Calculated properties

Within r2SCAN, K$_{3}$Cu$_{3}$P$_{2}$ (#166) (temperature: 300, doping: 20) is found to have an electron m*$_{cond}$ at n = 10²⁰ cm⁻³ and 300 K of 0.47 m_0, a N$_{v}$*K* for electrons (n = 10²⁰ cm⁻³, T = 300 K) of 4.4, a maximum n-type power factor along the best axis at room temperature (τ = 10 fs) of 15.9 μW/(cm K²), a p-type conductivity mass at room temperature and a doping level of 10²⁰ cm⁻³ of 1.37 m_0, a complexity factor N$_{v}$*K* at a hole doping level of 10²⁰ cm⁻³ and T = 300 K of 2.9 and a (S²σ)_max for hole doping along the highest-PF axis (CRTA, τ = 10 fs, T = 300 K) of 23.8 μW/(cm K²).